A 2D slab of CrTiCl6 (R3, rhombohedral) (2 layers) was studied in rev-vdW-DF2, where its conduction band minimum below the vacuum level equals 5.34 eV. Nb2AsP (Imm2) was studied in CHGNet 0.3.0 (machine-learned potential), where its cell volume per atom equals 17.0 Å³/atom. Within r2SCAN+rVV10, a neutral selenium vacancy defect (site 2 of 4) in CrVP2Se8 (P1, triclinic) (36-atom cell, from the pure elements) is found to have a defect formation energy of 1.82 eV. Within HSE06@PBE, InAlAg2Te4 (C2, monoclinic) is found to have a calculated electronic band gap of 1.40 eV.